With r2SCAN+rVV10, we obtain for F-43m InAs(110) on P42/mnm GeO2(110) an interfacial work of separation of 1.12 J m⁻², a minimum distance across the interface d_min of 2.17 Å and an interface dipole of -1.44 eV. With r2SCAN+rVV10, we obtain for a cubic HfW2(110)/orthorhombic La2TiO5(001) stack (remark: this method failed a lab check: work of separation) an interfacial work of separation of 2.58 J m⁻².